Calculated properties

Task: estimate the optB88-vdW//rev-vdW-DF2 result for the decomposition of surface-bound C2H6 to surface-bound C2H5 and hydrogen adatom on Ru(10-15) (remark: not checked against measurements).
Answer: energy of reaction with all species adsorbed separately -0.30 eV

Q: What does optB88-vdW//rev-vdW-DF2 give for the reaction MoCp2* + H* → Mo(Cp)* + CpH* on Mo(110) (remark: this method puts whole depositions too far uphill)?
A: The energy of reaction with all species adsorbed separately is 0.60 eV.

Q: What does rev-vdW-DF2//r²SCAN+rVV10 give for the reaction MoCp2H2 → MoH(C5H5)2* + H* (MoCp2H2 = bis(cyclopentadienyl)dihydridomolybdenum) at a full inhibitor layer of acetylacetone (enol) (bound by Hacac → C5H7O2* + ½ H2; 2.7 per nm²) on bare W(110) (1.48 nm² cell) (remark: not checked against measurements; other bonds change too; the inhibitors move aside, over an unknown barrier)?
A: The ΔE_rxn (separated reactants → adsorbed products) is 2.30 eV.

Q: What does r²SCAN+rVV10//rev-vdW-DF2 give for the reaction CH3CHC(O)CHCHCHC* + O* → CH2CHC(O)CHCHCHC* + OH* on Rh(111) (remark: not checked against measurements; the slab's lower magnetic state isn't used)?
A: The energy of reaction with all species adsorbed separately is 0.05 eV.

Task: estimate the HSE06-D3(BJ)//r²SCAN+rVV10 result for the etch step (*Si)3SiCl + HCl(g) → (*Si)2SiCl2 + *SiH (HCl breaking the Si-Si back bond) on Si(111), with one H on each top Si atom (1.15 nm² cell) (remark: not checked against measurements; other bonds change too).
Answer: E(product) − E(separated reactants) 0.26 eV

Q: What does ωB97M-V//r²SCAN+rVV10 give for the reaction O-H* + HfI4 → O-HfI3* + HI at a full inhibitor layer of butylphosphonic acid (bound by BuPO3H2 + OH* → PC4H10O3* + H2O; 3.4 per nm²), less one molecule per cell, on a-SiO2 slab with 4.1 surface OH per nm² (1.45 nm² cell) (remark: not checked against measurements; one patch of a glass that a learned potential made; the slab has a lower form)?
A: The ΔE_rxn (separated reactants → adsorbed products) is -1.11 eV.

Task: estimate the HSE06-D3(BJ)//r²SCAN+rVV10 result for the reaction O-[C6H11]* + MoCl5 → O-MoCl4* + [C6H11]Cl at a full inhibitor layer of 3-hexyne (bound by hexyne + H* → C6H11*; 2.5 per nm²) on a-HfO2 slab with 6.7 surface OH per nm² (1.19 nm² cell) (remark: not checked against measurements; one patch of a glass that a learned potential made; the separated products may be too high).
Answer: reaction energy from the separated reactants to the separated products -0.68 eV

Task: estimate the HSE06-D3(BJ)//r²SCAN+rVV10 result for the reaction H* + H* → H2(g) (recombinative desorption) at two bonded surface atoms (Ga-H and N-H) on otherwise bare Al0.5Ga0.5N(10-10) (1.27 nm² cell) (remark: not checked against measurements; one random arrangement of the alloy).
Answer: reaction energy with products at infinite separation 2.00 eV, pre-desorption reaction energy (to adsorbed products) 1.80 eV and product desorption energy 0.20 eV

Task: estimate the r²SCAN+rVV10//rev-vdW-DF2 result for CH3OH* → CH3O* + H* on Ir(111) already carrying 13.6 × 10¹⁴ F adatoms/cm² (1.03 nm² cell) (remark: not checked against measurements).
Answer: energy of reaction with all species adsorbed separately 1.26 eV

Q: What does rev-vdW-DF2 give for the reaction ScCp3* → ScCp2* + (Cp)* on Al/Sc-terminated Al3Sc(111) (remark: this method puts whole depositions too far uphill)?
A: The energy of reaction with all species adsorbed separately is -0.88 eV.

Q: What does RPBE//rev-vdW-DF2 give for the reaction O3* → O2* + O* on Ni(111) (remark: not checked against measurements; a stray imaginary mode, so a lower structure may lie near)?
A: The energy of reaction with all species adsorbed separately is -2.39 eV.